Simulation summary

An O-site vacancy in Rb2In2(Te4O10)(TeO3)2 (space group P-1) (lattice site 2i, frac. coords [0.27, 0.89, 0.15]) was studied in r²SCAN with HSE06 band edges (remark: further charges may be stable), where its ZPL position for hole capture by a center of charge 0 equals 2.21 eV, its reorganisation energy λ for hole capture by a centre of charge 0 equals 0.90 eV, its mean energy of the phonons coupled to hole capture by a centre of charge 0 equals 49 meV, its ΔEb (classical, nonradiative hole capture, q = 0) equals 0.48 eV, its peak photon energy emitted if hole capture by the 0 charge state is radiative equals 1.31 eV and its emission bandwidth at room temperature for hole capture by a center of charge 0 equals 0.57 eV.
An Al-for-Si substitution in C-type Lu2Si2O7 was studied in r²SCAN with HSE06 band edges, where its number of unpaired electrons in the +2 charge state equals 1, its number of unpaired electrons in the +1 charge state equals 0.00, its number of unpaired electrons in the 0 charge state equals 1 and its number of unpaired electrons in the -1 charge state equals 0.00.
Within HSE06, a F-for-O substitution paired with a W-for-In substitution in InGaZnO4 (space group P2/m) (alloy in an ordered configuration) (remark: F_O–W_In(+4) may not be converged; shallow levels aren't counted) is found to have a highest thermodynamically stable charge state of 4 e.
Within r2SCAN, a neutral O-site vacancy in BaLaGaO4 (space group P212121) (4a position, fractional coordinates 0.15, 0.75, 0.46, oxygen-rich environment) is found to have an energy of formation of 4.7 eV.
Within r²SCAN+rVV10 with HSE06 band edges, a H interstitial in BaAg2SnSeS3 (space group P1) (defect formation energy minimized over growth conditions) is found to have a ΔHf (EF = E_VBM + Eg/2) of 1.51 eV.
Within HSE06, the (100) surface of Sr2Mn3(HPO4)2(PO4)2 (space group P21/c) (ending in O over Sr, from the bulk band edges) is found to have an electron affinity (EA) of 1.0 eV.
Within r2SCAN, the (100) surface plane of LiMgAsO4 (space group Pnma) (outermost layer Mg, subsurface 2 O) is found to have a surface energy per unit area of 1.2 J m⁻².
Within HSE06, the (10-12) surface plane of Sr2CuAgAs2 (space group P-6m2) (outermost layer AgAs, subsurface 2 Sr, from the bulk band edges) is found to have a VBM depth below vacuum of 3.1 eV.
Within r2SCAN, the (310) surface plane of K3O(NO2) (space group I4cm) (outermost layer O, subsurface K, O and 2 N, from the bulk band edges) is found to have an electron affinity (EA) of 2.2 eV.
A Se-site vacancy in HgCd2Se3 (space group Cc) (Wyckoff position 4a (0.37, 0.42, 0.12)) was studied in HSE06 (remark: further charges may be stable), where its double donor level (+/2+) above Ev equals 0.91 eV, its double donor level (+/2+) below Ec equals 0.02 eV, its donor level (0/+) above Ev equals 0.94 eV and its donor level (0/+) below Ec equals 0.00 eV.
Within r²SCAN with HSE06 band edges, a F-for-S substitution in ScInS2 (space group R-3m) (defect formation energy minimized over growth conditions) is found to have a formation energy in the +1 charge state with the Fermi level at the valence band maximum of 0.22 eV and a formation energy in the 0 charge state with the Fermi level at the valence band maximum of 1.05 eV.
A random alloy of Mg2Ge0.943C0.057 (space group Fm-3m) was studied in r2SCAN, where its volume per atom equals 21 A^3/atom.
A random mixed crystal of BaTixSn1−xO3 (x = 0.762) (space group Pm-3m) was studied in r2SCAN, where its average Ti–O nearest-neighbor distance equals 2.01 Å and its average Sn–O nearest-neighbor distance equals 2.07 Å.
The (100) surface plane of Y4Mg3Ru2 (space group P2/m) (outermost layer half a plane of Mg, subsurface Y) was studied in r2SCAN, where its surface energy per unit area equals 0.8 J m⁻².
The (001) surface of V7Al45 (space group C2/m) (ending in half a plane of Al over Al and Al) was studied in r2SCAN, where its workfunction equals 4.2 eV.
Within r²SCAN with HSE06 band edges, a Mg-for-Li substitution in LiHo3Ge2O8F2 (space group C2/c) (defect formation energy minimized over growth conditions) is found to have a formation energy in the +1 charge state with the Fermi level at the valence band maximum of -3.37 eV and a formation energy in the -1 charge state with the Fermi level at the valence band maximum of 6.46 eV.